Computed values

r²SCAN+U+rVV10 predicts that In2CrSnBr6 [P-1] has a mean atoms-in-molecules (AIM) charge on In of 0.75 e, a mean atoms-in-molecules (AIM) charge on Cr of 1.25 e, a mean atoms-in-molecules (AIM) charge on Sn of 1.17 e and a mean atoms-in-molecules (AIM) charge on Br of -0.65 e.

r²SCAN gives ZrTi2Si [Cmcm] a mean atoms-in-molecules (AIM) charge on Zr of 0.89 e, a mean atoms-in-molecules (AIM) charge on Ti of 0.66 e and a mean atoms-in-molecules (AIM) charge on Si of -2.21 e.

r²SCAN gives SrRuF6 [C2] a mean atoms-in-molecules (AIM) charge on Sr of 1.77 e, a mean atoms-in-molecules (AIM) charge on Ru of 2.22 e and a mean atoms-in-molecules (AIM) charge on F of -0.67 e.

r²SCAN+rVV10 predicts that RaAgAmTe3 [Cmcm] has a mean atoms-in-molecules (AIM) charge on Ag of 0.02 e, a mean atoms-in-molecules (AIM) charge on Ra of 1.45 e, a mean atoms-in-molecules (AIM) charge on Am of 1.47 e and a mean atoms-in-molecules (AIM) charge on Te of -0.98 e.

r²SCAN predicts that Y2IrPdAl4 [Amm2] has a mean atoms-in-molecules (AIM) charge on Y of 1.67 e, a mean atoms-in-molecules (AIM) charge on Ir of -4.35 e, a mean atoms-in-molecules (AIM) charge on Pd of -3.24 e and a mean atoms-in-molecules (AIM) charge on Al of 1.06 e.

r²SCAN+rVV10 predicts that Rb2AsBr5 [I4mm] has a mean atoms-in-molecules (AIM) charge on Rb of 0.86 e, a mean atoms-in-molecules (AIM) charge on As of 1.02 e and a mean atoms-in-molecules (AIM) charge on Br of -0.55 e.

r²SCAN gives MgMn5Rh6 [Immm] a mean atoms-in-molecules (AIM) charge on Mg of 1.60 e, a mean atoms-in-molecules (AIM) charge on Mn of 0.80 e and a mean atoms-in-molecules (AIM) charge on Rh of -0.93 e.

r²SCAN predicts that SrIrPdSi2 [I-4m2] has a mean atoms-in-molecules (AIM) charge on Sr of 1.39 e, a mean atoms-in-molecules (AIM) charge on Ir of -1.46 e, a mean atoms-in-molecules (AIM) charge on Pd of -0.71 e and a mean atoms-in-molecules (AIM) charge on Si of 0.40 e.

r²SCAN gives L12 Pt3Ga a mean atoms-in-molecules (AIM) charge on Pt of -0.33 e and a mean atoms-in-molecules (AIM) charge on Ga of 0.99 e.

r²SCAN predicts that NiPt2 [Pnma] has a mean atoms-in-molecules (AIM) charge on Ni of 0.53 e and a mean atoms-in-molecules (AIM) charge on Pt of -0.26 e.

r²SCAN gives Sc2IrPt3Si4 [P-4m2] a mean atoms-in-molecules (AIM) charge on Sc of 1.68 e, a mean atoms-in-molecules (AIM) charge on Ir of -1.48 e, a mean atoms-in-molecules (AIM) charge on Pt of -2.17 e and a mean atoms-in-molecules (AIM) charge on Si of 1.16 e.

r²SCAN+rVV10 predicts that palladium tetrafluoride (PdF4) [P2/c] has a mean atoms-in-molecules (AIM) charge on Pd of 1.85 e and a mean atoms-in-molecules (AIM) charge on F of -0.46 e.

r²SCAN gives Sr2NiZn6Ga [R-3m] a mean atoms-in-molecules (AIM) charge on Sr of 1.36 e, a mean atoms-in-molecules (AIM) charge on Ni of -0.65 e, a mean atoms-in-molecules (AIM) charge on Zn of -0.25 e and a mean atoms-in-molecules (AIM) charge on Ga of -0.60 e.

r²SCAN predicts that PdAu2Sn2 [C2/c] has a mean atoms-in-molecules (AIM) charge on Pd of -0.46 e, a mean atoms-in-molecules (AIM) charge on Au of -0.46 e and a mean atoms-in-molecules (AIM) charge on Sn of 0.69 e.

r²SCAN gives LiSrYS3 [C2/m] a mean atoms-in-molecules (AIM) charge on Li of 0.90 e, a mean atoms-in-molecules (AIM) charge on Sr of 1.54 e, a mean atoms-in-molecules (AIM) charge on Y of 2.03 e and a mean atoms-in-molecules (AIM) charge on S of -1.49 e.

r²SCAN+rVV10 predicts that LaTe2O5Br [I4/mmm] has a mean atoms-in-molecules (AIM) charge on La of 2.22 e, a mean atoms-in-molecules (AIM) charge on Te of 2.37 e, a mean atoms-in-molecules (AIM) charge on Br of -0.66 e and a mean atoms-in-molecules (AIM) charge on O of -1.26 e.

r²SCAN+U predicts that Cr(BF4)2 [C2/c] has a mean atoms-in-molecules (AIM) charge on Cr of 1.66 e, a mean atoms-in-molecules (AIM) charge on B of 2.52 e and a mean atoms-in-molecules (AIM) charge on F of -0.84 e.

r²SCAN predicts that TiIr [Pm-3m] has a mean atoms-in-molecules (AIM) charge on Ti of 1.55 e and a mean atoms-in-molecules (AIM) charge on Ir of -1.55 e.

r²SCAN predicts that LaPtAuIn [F-43m] has a mean atoms-in-molecules (AIM) charge on La of 1.60 e, a mean atoms-in-molecules (AIM) charge on Pt of -1.20 e, a mean atoms-in-molecules (AIM) charge on Au of -0.89 e and a mean atoms-in-molecules (AIM) charge on In of 0.49 e.

r²SCAN predicts that FeNi3Pd12 [P4/mmm] has a mean atoms-in-molecules (AIM) charge on Fe of 0.86 e, a mean atoms-in-molecules (AIM) charge on Ni of 0.35 e and a mean atoms-in-molecules (AIM) charge on Pd of -0.16 e.

r²SCAN+rVV10 predicts that CaLa3Y2Se6 [C2/m] has a mean atoms-in-molecules (AIM) charge on Ca of 1.42 e, a mean atoms-in-molecules (AIM) charge on La of 1.48 e, a mean atoms-in-molecules (AIM) charge on Y of 1.77 e and a mean atoms-in-molecules (AIM) charge on Se of -1.57 e.

r²SCAN gives NaMnZrS3 [Cmcm] a mean atoms-in-molecules (AIM) charge on Na of 0.89 e, a mean atoms-in-molecules (AIM) charge on Mn of 0.98 e, a mean atoms-in-molecules (AIM) charge on Zr of 1.98 e and a mean atoms-in-molecules (AIM) charge on S of -1.28 e.

r²SCAN predicts that LaIrCuGa5 [Imm2] has a mean atoms-in-molecules (AIM) charge on La of 1.54 e, a mean atoms-in-molecules (AIM) charge on Ir of -1.48 e, a mean atoms-in-molecules (AIM) charge on Cu of -0.56 e and a mean atoms-in-molecules (AIM) charge on Ga of 0.10 e.

r²SCAN gives K3Ti2NbO8 [P-3m1] a mean atoms-in-molecules (AIM) charge on K of 0.86 e, a mean atoms-in-molecules (AIM) charge on Ti of 2.19 e, a mean atoms-in-molecules (AIM) charge on Nb of 2.92 e and a mean atoms-in-molecules (AIM) charge on O of -1.23 e.